Simulation summary

We ran PBEsol on GaAl3Sb4 in P-4m2 and found that its directionally averaged hole effective mass (harmonic mean) is 0.136 m0, its GH is 29.42 GPa, its Young's modulus (Voigt–Reuss–Hill average) is 74.58 GPa, its elastic stiffness coefficient c11 is 98.25 GPa and its elastic stiffness coefficient c12 is 22.51 GPa.
We ran GFN1-xTB (tight binding) on beta-Sn in I41/amd (+2.4% biaxial strain in the (001) plane, other dimensions held) and found that its elastic strain energy is 20.79 meV atom⁻¹ and its mean in-plane normal stress in the tension-positive convention is 5.918 GPa.